Computed values

Compound; Case; Functional; Remark; Result
methylated a-SiO₂ representing SiOCH, with surface densities of 2.8 nm⁻² for Si-CH₃ and 1.4 nm⁻² for OH; thiophene adsorbed, 1.45 nm² cell; transition-state theory on r²SCAN+rVV10; "not checked against measurements; one patch of a glass that a learned potential made; the slab may have a lower form"; "molecular desorption activation energy from the local Arrhenius slope at 250 °C 0.44 eV; log10 of the pre-exponential factor for molecular desorption in s⁻¹ at 250 °C 15.8; log10 of the molecular desorption rate constant in s⁻¹ at 150 °C 10.5; log10 of the molecular desorption rate constant in s⁻¹ at 250 °C 11.6; log10 of the molecular desorption rate constant in s⁻¹ at 350 °C 12.2; log10 of the molecular desorption rate constant in s⁻¹ at 450 °C 12.7"
clean ruthenium (0001) surface; "MoCl5 adsorbed on a full inhibitor layer of butanal (bound by butanal → C4H7O* + ½ H2; 3.8 per nm²), less one molecule per cell,, 1.57 nm² cell"; transition-state theory on rev-vdW-DF2//r²SCAN+rVV10; "not checked against measurements; the inhibitors move aside, over an unknown barrier; with estimated vibrations"; "molecular desorption activation energy from the local Arrhenius slope at 400 °C 3.55 eV; log10 of the molecular desorption rate constant in s⁻¹ at 250 °C -15.6; log10 of the molecular desorption rate constant in s⁻¹ at 400 °C -8.0; log10 of the molecular desorption rate constant in s⁻¹ at 550 °C -3.1"
clean tungsten (110) surface; "MoOCl4 adsorbed on a full inhibitor layer of pyridine (bound by pyridine → C5H4N* + ½ H2; 4.7 per nm²), less one molecule per cell,, 1.48 nm² cell"; transition-state theory on r²SCAN+rVV10; "not checked against measurements; the inhibitors move aside, over an unknown barrier; with estimated vibrations"; "molecular desorption activation energy from the local Arrhenius slope at 400 °C 3.37 eV; log10 of the pre-exponential factor for molecular desorption in s⁻¹ at 400 °C 18.0; log10 of the molecular desorption rate constant in s⁻¹ at 250 °C -14.6; log10 of the molecular desorption rate constant in s⁻¹ at 400 °C -7.3; log10 of the molecular desorption rate constant in s⁻¹ at 550 °C -2.7"
non-crystalline Si₃N₄ with 4.3 surface NH₂ and 4.3 surface NH per square nanometer; "Mo(CO)6 adsorbed on a full inhibitor layer of 1,2,4-triazole (bound by triazole + NH2* → C2H2N3* + NH3; 3.4 per nm²), less one molecule per cell,, 1.16 nm² cell"; transition-state theory on optB88-vdW//r²SCAN+rVV10; "not checked against measurements; one patch of a glass that a learned potential made; the slab has a lower form; with estimated vibrations"; "molecular desorption activation energy from the local Arrhenius slope at 250 °C 0.76 eV; log10 of the molecular desorption rate constant in s⁻¹ at 150 °C 7.4; log10 of the molecular desorption rate constant in s⁻¹ at 250 °C 9.1; log10 of the molecular desorption rate constant in s⁻¹ at 350 °C 10.3"
bare Mo(110); "Mo(CO)6 adsorbed on a full inhibitor layer of (dimethylamino)trimethylsilane (bound by SiMe3(NMe2) → SiC5H14N* + ½ H2; 2.0 per nm²), less one molecule per cell,, 1.54 nm² cell"; transition-state theory on r²SCAN+rVV10; "not checked against measurements; the adsorbed molecule has taken so much charge that it has all but reacted; with estimated vibrations"; "molecular desorption activation energy from the local Arrhenius slope at 250 °C 5.83 eV; log10 of the pre-exponential factor for molecular desorption in s⁻¹ at 250 °C 20.5; log10 of the molecular desorption rate constant in s⁻¹ at 150 °C -49.0; log10 of the molecular desorption rate constant in s⁻¹ at 250 °C -35.7; log10 of the molecular desorption rate constant in s⁻¹ at 350 °C -26.7"
a-Al₂O₃ with a surface OH coverage of 7.2 per nm²; "MoO2Cl2 adsorbed on a full inhibitor layer of benzenethiol (bound by PhSH + OH* → C6H5S* + H2O; 2.7 per nm²), less one molecule per cell,, 1.11 nm² cell"; transition-state theory on optB88-vdW//r²SCAN+rVV10; "not checked against measurements; one patch of a glass that a learned potential made; the slab has a lower form; with estimated vibrations"; "molecular desorption activation energy from the local Arrhenius slope at 400 °C 1.29 eV; log10 of the molecular desorption rate constant in s⁻¹ at 250 °C 4.8; log10 of the molecular desorption rate constant in s⁻¹ at 400 °C 7.6; log10 of the molecular desorption rate constant in s⁻¹ at 550 °C 9.4"
a-HfO₂ with a surface OH coverage of 6.7 per nm²; CF3C2H4SH adsorbed, 1.19 nm² cell; transition-state theory on ωB97M-V//r²SCAN+rVV10; "not checked against measurements; one patch of a glass that a learned potential made"; "molecular desorption activation energy from the local Arrhenius slope at 250 °C 1.06 eV; log10 of the molecular desorption rate constant in s⁻¹ at 150 °C 6.0; log10 of the molecular desorption rate constant in s⁻¹ at 250 °C 8.4; log10 of the molecular desorption rate constant in s⁻¹ at 350 °C 10.1; log10 of the molecular desorption rate constant in s⁻¹ at 450 °C 11.2"